{"compound": "dolomite CaMgC2O6", "system": "biaxial ε∥ = -1%, (0001) plane", "method": "PBEsol", "lattice parameter a [Å]": 4.770, "cell length c [Å]": 16.03, "mass density [g/cc]": 2.908, "mean nearest-neighbour distance [Å]": 1.476, "minimum first-shell distance around Mg [Å]": 2.070, "longest Mg–neighbour distance in the first coordination sphere [Å]": 2.070, "experiment": "unstrained CaMgC2O6 (dolomite, R-3): a = 4.808, c = 16.01 Å (299 K, X-ray diffraction), density = 2.872 g/cm³ (given as specific gravity)"}
{"compound": "cubic BAs", "method": "PBE0", "calculated direct band gap [eV]": 4.852, "experiment": "smallest direct gap = 4.12 eV (298 K, ellipsometry)"}